Computed values

* Ti3TaGa2N2 in P3m1, No. 156, substitutional Sn on the Ti site (Sn_Ti) (site 2 of 3), 1 in 12: r2SCAN density of states within about 0.4 eV of the Fermi energy 0.424 states/eV per atom
* VW3Cr4 in P4/mmm, No. 123, substitutional Ti on the vanadium site (Ti_V), 1 in 4: MACE-MPA-0 (machine-learned potential) ΔE_sub 0.19 eV
* Pd3Cd4 in Immm, No. 71: SOGGA density of states within about 0.4 eV of the Fermi energy 0.293 states/eV per atom
* antiperovskite Ba3SnO in Pm-3m: HSE06 theoretical energy of the lowest unoccupied state relative to the highest occupied state 0.081 eV
* TaNb2N3 in P-3m1, neutral Ta vacancy, 48-atom cell, from the pure elements: HSE06 (remark: doubtful: it includes the strain energy of another functional's geometry) defect formation enthalpy ΔH_f 2.11 eV
* AgAl6 in R-3m, No. 166: PET-MAD-S 1.6 (machine-learned potential) modulus of rigidity (Hill average) 36.15 GPa, polycrystalline Young's modulus (Hill) 95.57 GPa, single-crystal elastic constant C11 136.6 GPa, single-crystal elastic constant C12 64.36 GPa, single-crystal elastic constant C13 64.70 GPa, single-crystal elastic constant C33 144.5 GPa
* Ca2Sc3Se6 in C2/m, No. 12: r2SCAN density of states within about 0.4 eV of the Fermi energy 0.359 states/eV per atom, modulus of rigidity (Hill average) 37.95 GPa, polycrystalline Young's modulus (Hill) 92.77 GPa, ν_VRH 0.222, polycrystalline P-wave velocity 4.993 km/s, transverse sound velocity v_t of the polycrystalline aggregate 2.984 km/s
* La2Ni3Zn5 in P-4m2, No. 115, neutral Ni self-interstitial (Ni_i), 30-atom cell: r2SCAN density of states within about 0.4 eV of the Fermi energy 0.614 states/eV per atom
* CsNa2H3(010) surface in Immm, No. 71, 9.5 Å film: HSEsol electron affinity (EA) 0.67 eV
* La2Au4AgGe3 in P-4m2, No. 115: r2SCAN density of states within about 0.4 eV of the Fermi energy 0.405 states/eV per atom
* SrGe2P2 in R-3m, No. 166, nanosheet, 2 layers: LDA electron affinity (EA) 4.15 eV
* Ba2ThS6(100) surface in P42/nmc, No. 137, 8.2 Å film: r2SCAN electron affinity (EA) 3.46 eV
* CsBeBr3(010) surface in Cmc21, No. 36, 7.1 Å film: PBEsol γ_surf 0.08 J m-2
* L10 NbIr, substitutional Li on the Nb site (Li_Nb), 1 in 16: PBEsol ΔE_sub 1.24 eV
* Nb3Mo13 in Pm-3m, No. 221, neutral Mo vacancy (V_Mo) (site 1 of 4), 32-atom cell: HSE06 (remark: doubtful) density of states within about 0.4 eV of the Fermi energy 0.534 states/eV per atom
* ZnCoTe2O6 in P21/c, No. 14: rev-vdW-DF2 magnetization M 0.30 μ_B/atom
* Sr2Cu2SSeF2 in P4mm, Zn substituting for Cu, 1 in 8: vdW-DF3-opt1 theoretical width of the largest electronic gap close to E_F 1.155 eV, theoretical energy of the lowest unoccupied state relative to the highest occupied state 0.000 eV
* PdCuGa, (100)-cut slab, about 8 Å thick, with Pt for the outermost Cu: r2SCAN (remark: doubtful) density of states within about 0.2 eV of the Fermi energy 0.366 states/eV per atom
* Cd5Hg2S6Se in Imm2, No. 44, substitutional Ga on the Cd site (Ga_Cd) (site 3 of 5), 1 in 10: r2SCAN theoretical width of the largest electronic gap close to E_F 0.358 eV, theoretical energy of the lowest unoccupied state relative to the highest occupied state 0.000 eV
* Hf2SiAsTe2, neutral Hf antisite on the Te site (Hf_Te) in a sheet, 54-atom cell: r2SCAN vertical distance between the top and bottom atoms 6.980 Å, average outward relaxation of the first-neighbor shell around the defect 0.011 Å, max. displacement of host atoms 0.170 Å
* WNi3Zn2 in P4/mmm, (101) surface, 12.9 Å film: MACE-MPA-0 (machine-learned potential) γ_surf 2.02 J m-2
* VMo2TaS8 in Pmm2, No. 25, substitutional Bi on the Mo site (Bi_Mo) (site 2 of 2), 1 in 4: r2SCAN (remark: doubtful: the cells may be in different spin or electronic states, so their differences needn't come from the stated change) density of states within about 0.4 eV of the Fermi energy 0.382 states/eV per atom
* Sr8N4O(001) surface in F-43m, No. 216, 5.4 Å film: mBEEF (remark: doubtful: it includes the strain energy of another functional's geometry) γ_surf 0.39 J m-2
* h-gallium monotelluride, substitutional Cu on the Te site (Cu_Te), 1 in 16: PET-OMat-S+D3(BJ) (machine-learned potential) ΔE_sub 2.76 eV